DFT results

1. Li2CdSiS4 [I-4]: HSE06 (remark: doubtful) hole effective mass (harmonic mean over directions) 1.446 mₑ
2. InSiS3 [#12], two-dimensional crystal, 1 layer thick: r2SCAN+D3(BJ) hole effective mass (harmonic mean over directions) 0.845 mₑ
3. Cs8Ag3AuBi4 [#12]: PBEsol (remark: doubtful) hole effective mass (harmonic mean over directions) 1.341 mₑ
4. NaAgZnSnS4 [#82]: MS-PBEl (remark: doubtful) hole effective mass (harmonic mean over directions) 0.659 mₑ
5. Mg3HgSe4 [#215]: r2SCAN hole effective mass (harmonic mean over directions) 0.427 mₑ, G_Hill 16.67 GPa, VRH-averaged elastic modulus E 45.01 GPa, elastic stiffness coefficient c11 62.64 GPa, elastic stiffness coefficient c12 43.80 GPa, elastic stiffness coefficient c44 24.42 GPa
6. Cd2SiF8 [#12]: r2SCAN (remark: doubtful) hole effective mass (harmonic mean over directions) 2.565 mₑ
7. Rb2BaCd2Se3S [Cm]: PBEsol (remark: doubtful) hole effective mass (harmonic mean over directions) 0.917 mₑ
8. CaO4Cl2 [Ccce]: HISS (remark: doubtful) hole effective mass (harmonic mean over directions) 3.221 mₑ
9. CuAgMnSiS4 [#82]: BEEF-vdW (remark: doubtful) hole effective mass (harmonic mean over directions) 0.564 mₑ
10. MgWO4 [#88]: r2SCAN (remark: doubtful) hole effective mass (harmonic mean over directions) 1.870 mₑ
11. Hf2Pt2InSb [I-42d]: LDA hole effective mass (harmonic mean over directions) 0.489 mₑ
12. YAgSTe [#4]: PBEsol hole effective mass (harmonic mean over directions) 0.405 mₑ, G_Hill 26.13 GPa, VRH-averaged elastic modulus E 68.22 GPa, highest Gamma-point phonon wavenumber of the calculated cell 277.9 cm^-1, Poisson's ratio (Voigt–Reuss–Hill average) 0.305, longitudinal wave velocity of the polycrystalline aggregate 3.930 km s⁻¹
13. PtAsN [#198]: r2SCAN hole effective mass (harmonic mean over directions) 0.397 mₑ
14. Fr4OCl2 [#139]: r2SCAN (remark: doubtful) hole effective mass (harmonic mean over directions) 0.877 mₑ
15. ScInTe3 [#36], two-dimensional crystal, 1 layer thick: r2SCAN+rVV10 hole effective mass (harmonic mean over directions) 0.240 mₑ
16. Na2ThP2 [#164]: r2SCAN (remark: doubtful) hole effective mass (harmonic mean over directions) 1.165 mₑ
17. ZrBrCl [#160], two-dimensional crystal, 3 monolayers: LDA (remark: doubtful: the gap is so narrow that the bands may be inverted) hole effective mass (harmonic mean over directions) 0.437 mₑ
18. Mg3SnSTeSe2 [#8]: r2SCAN hole effective mass (harmonic mean over directions) 0.432 mₑ, median ħω of optical transitions 4.343 eV, ΔE_mix vs. Cm Mg3SnSSe3 and Cm Mg3SnSTe3 12.71 meV/atom
19. HfSn3S4Se4 [#8]: rVV10 (remark: doubtful: the gap is so narrow that the bands may be inverted) hole effective mass (harmonic mean over directions) 0.483 mₑ
20. MgTe [Cmc21]: TASK hole effective mass (harmonic mean over directions) 0.617 mₑ
21. Lu4Sc2IrO12 [P1]: r2SCAN (remark: doubtful) hole effective mass (harmonic mean over directions) 2.744 mₑ
22. KCaClBr2 [#63]: r2SCAN hole effective mass (harmonic mean over directions) 1.400 mₑ